Simulation summary

HfTaNiSi2 (C2/m) by DFT (PBEsol) => density of states N(E) averaged over approximately EF ± 0.2 eV 0.489 states/eV per atom, modulus of rigidity (Hill average) 106.5 GPa, VRH Young's modulus 271.8 GPa, ν (Hill average) 0.276, longitudinal wave speed cL in a polycrystal 5.628 km s⁻¹, shear sound speed (polycrystalline) 3.133 km s⁻¹
Mg2SeTe (P4/mmm, No. 123) by mBEEF (remark: doubtful) => hole conductivity effective mass (directional harmonic mean) 0.398 m0
AlNiRh2(110) surface (Fm-3m, No. 225), 4.2 Å thick film by DFT (r2SCAN) => work function Φ 4.75 eV
chalcopyrite As2SiZn, Se(Zn) defect, 1 out of 10 by MACE-MPA-0 (machine-learned potential) => ΔE_sub 1.95 eV
RbSe2Ti, (001)-cut slab, ca. 8 Å thick, in the ordered crystal's own setting by SCAN+rVV10 => max. atomic spin moment ms 0.891 μ_B
Br2CoO3Sb2, Pb(Sb) defect in a sheet, dopant: Pb, 12.5% by hybrid DFT (HSE06) (remark: not the ground state; doubtful) => calculated largest energy gap near the Fermi level 1.766 eV
AgAs4GeSn2 (I-42m, No. 121), neutral V(Ag) defect, 32-site supercell by hybrid DFT (HSE06) => density of states N(E) averaged over approximately EF ± 0.4 eV 0.278 states/eV per atom
Nb2Pt (I4/mcm, No. 140) by r²SCAN+D3(BJ)-ATM+SOC (remark: doubtful: it includes the strain energy of another functional's geometry) => E_f -0.45 eV/atom